Computed values

crystal, space group, case, functional, lowest optical-branch frequency at the BZ center (negative for an imaginary mode) [cm-1]
fluorite-type PtSn2, Fm-3m, -, revPBE, 125.4
CdZnO2, R3m, -0.5% biaxial strain in the (11-20) plane, PBE+D4, 53.25